Within r²SCAN, the Pd_Pt defect in BaPt4Ge12 in Im-3, cubic (1 out of 8) is found to have a DOS within ~0.4 eV of E_F of 0.474 states/eV per atom.
Within r²SCAN, Zr2Ti2CrN5 in I4mm, tetragonal (remark: not the ground state) is found to have a DOS within ~0.4 eV of E_F of 0.364 states/eV per atom, a spin polarisation near the Fermi level of 0.54 % and a maximum spin magnetic moment on a single atom of 2.615 Bohr magnetons.